First-principles data

We ran r2SCAN+rVV10 on a neutral Cu vacancy in Co7Cu (Fm-3m) (32-atom cell) and found that its near-Fermi-level density of states (DOS, window half-width ≈ 0.4 eV) is 0.874 states/eV per atom, its spin polarization ratio near the Fermi energy is -71.57 % and its maximum local spin moment is 1.970 μ_B.
When a neutral vacant magnesium site (Va_Mg) (next to 1 Se and 3 Te) in rhombohedral ordered Mg₀.₄Zn₀.₆Se₀.₈Te₀.₂ (No. 160) (40-atom host supercell, chemical potentials taken from the elemental phases) is calculated with vdW-DF-cx (remark: doubtful: it includes the strain energy of another functional's geometry), the formation energy is 2.63 eV.
When the (100) surface of Zr4TiIn3 (I4/mmm) (10.8 Å film) is calculated with vdW-DF3-opt2, the near-Fermi-level density of states (DOS, window half-width ≈ 0.2 eV) is 1.074 states/eV per atom.
We ran PBEsol on K8Au4P2BiSb (Imm2) and found that its energy relative to the composition-weighted average of K₄Au₂PBi and K₄Au₂PSb in their Amm2 forms is 0.144 meV/atom.
We ran OFR2 on Ta3Mo3C4N2 (P2) (remark: doubtful: it includes the strain energy of another functional's geometry) and found that its formation enthalpy is -0.62 eV per atom.
We ran PET-OMat-S (machine-learned potential) on a vanadium-on-hafnium substitution in trigonal Hf₂TiS₂Se₄ (No. 164) (on 1 of 8 sublattice sites) (remark: doubtful: it includes the strain energy of another functional's geometry) and found that its energy of substitution is 2.24 eV.
When tetragonal RuCo₄Ga₃ (No. 123) is calculated with PBEsol, the net magnetization is 0.13 Bohr magnetons per atom.
When Ba4SiGe7 (R3) is calculated with LDA (remark: doubtful: it includes the strain energy of another functional's geometry), the energy relative to the composition-weighted average of BaSi₂ and BaGe₂ in their P4332 forms is 2.131 meV/atom.
When a thin (0001)-oriented layer of Mg₃YCu₃ (film thickness ~9 Å, plane indexed on the ordered lattice, Zn replacing the outermost Mg atoms) is calculated with HSE06, the near-Fermi-level density of states (DOS, window half-width ≈ 0.2 eV) is 0.332 states/eV per atom.
We ran HLE16 on monoclinic ordered GeSe₀.₂₅Te₀.₇₅ (No. 6) and found that its reflectance (589 nm) is 66.63 %, its refractive index at 589 nm is 4.301, its extinction coefficient at 589 nm is 4.843, its refractive index at 193 nm is 1.119 and its extinction coefficient at 193 nm is 1.589.
When neutral antisite palladium on the aluminum sublattice (Pd_Al) in tetragonal NbPd₅Al (No. 123) (28-atom host supercell, chemical potentials taken from the elemental phases) is calculated with PBEsol, the formation energy is 2.46 eV.
When a neutral Ti vacancy in Sr2TiTaO6 (Fm-3m) (40-atom cell, from the pure elements) is calculated with r2SCAN+SOC, the formation energy is 4.95 eV.
When the monoclinic AgAu₃Sn (001) surface (No. 15) (9.7 Å thin film) is calculated with PBEsol (remark: doubtful: the cells may differ in a second way, such as a distortion that only some of them made, so their differences needn't come from the stated change), the near-Fermi-level density of states (DOS, window half-width ≈ 0.2 eV) is 0.293 states/eV per atom.
We ran HSE06 on the rhombohedral Mo₄C₃ (112̄0) surface (No. 160) (4.5 Å thin film) and found that its near-Fermi-level density of states (DOS, window half-width ≈ 0.2 eV) is 0.286 states/eV per atom.
We ran vdW-DF2 on Pd2CuAgBr12 (C2/m) (remark: doubtful: it includes the strain energy of another functional's geometry) and found that its formation enthalpy is -0.41 eV per atom.
We ran PBEsol on a sulfur-on-tellurium substitution (S_Te) in orthorhombic Sc₇Te (No. 63) (on 1 of 4 sublattice sites) (remark: doubtful: it relaxed to a cell whose proportions differ from the given one's by over 8%) and found that its energy of substitution is -0.97 eV.
We ran r²SCAN on rhombohedral La₃NiBi (No. 166) and found that its lattice parameter a is 7.669 Å, its c is 9.409 Å, its density ρ is 7.114 g/cm3, its average nearest-neighbor distance is 2.937 Å and its mean Ni–neighbor distance (6 nearest neighbors) is 2.713 Å.
When a neutral vacant scandium site (Va_Sc) (site 2 of 2) in rhombohedral LiSc₂NbO₆ (No. 146) (40-atom supercell) is calculated with PBEsol, the net spin magnetisation per cell is 1 μ_B and the maximum local spin moment is 0.547 μ_B.
When tetragonal V₂Pd (No. 129) is calculated with PBEsol, the near-Fermi-level density of states (DOS, window half-width ≈ 0.4 eV) is 0.938 states/eV per atom, the Hill shear modulus is 56.67 GPa, the VRH Young's modulus is 155.4 GPa, the elastic tensor component C11 is 279.6 GPa, the elastic tensor component C12 is 158.7 GPa and the elastic tensor component C13 is 168.9 GPa.
We ran r2SCAN+rVV10 on the (110) surface of VMnFeGa (F-43m) (6.0 Å film) (remark: doubtful) and found that its workfunction is 4.62 eV.
We ran PBEsol on the (010) surface of LaYO4 (Cm) (7.9 Å film) and found that its surface energy per unit area is 1.07 J/m2.
When Cd3AsI3 (Pm) is calculated with r²SCAN, the lattice parameter a is 7.460 Å, the unit cell dimension b is 4.560 Å and the c is 7.840 Å.
We ran HSE06 on the rhombohedral Ru₆Pt (112̄0) surface (No. 166) (6.7 Å thin film) and found that its workfunction is 4.52 eV.
When a thin (100)-oriented layer of SrAg₂GaSi (film thickness ~9 Å, plane indexed on the ordered lattice, Zn replacing the outermost Ag atoms) is calculated with HSE06, the near-Fermi-level density of states (DOS, window half-width ≈ 0.2 eV) is 0.355 states/eV per atom.